First-principles data

free pair of neutral nitrogen and sodium atoms, state: lowest found, energy reference: free atoms
functional: scalar-relativistic PBE0
remark: not checked against measurements
interaction energy (0.07 Å apart): 10036.9 eV
interaction energy (0.1 Å apart): 5970.3 eV
interaction energy (0.125 Å apart): 4187.6 eV
interaction energy (0.15 Å apart): 3081.0 eV
interaction energy (0.2 Å apart): 1859.2 eV
interaction energy (0.25 Å apart): 1228.5 eV

free pair of neutral calcium and niobium atoms, state: lowest found, energy reference: free atoms
functional: scalar-relativistic ωB97M-V
remark: not checked against measurements
interaction energy (1.2 Å apart): 54.12 eV
interaction energy (1.3 Å apart): 35.68 eV
interaction energy (1.4 Å apart): 23.40 eV
interaction energy (1.5 Å apart): 15.19 eV
interaction energy (1.6 Å apart): 9.767 eV
interaction energy (1.8 Å apart): 3.872 eV